Computed values

Crystal & Symmetry & Method & m_e* [m0] \\
\hline
IrRhP4 & Pc & rSCAN & 1.08 \\
Au2AsPO8 & C2, monoclinic & DFT (PBEsol) & 2.50 \\
beryllium sulfide & P-3m1, trigonal & SOGGA11 & 0.51 \\
Ba3CaO4 & Pm-3m & LDA (VWN) & 0.52 \\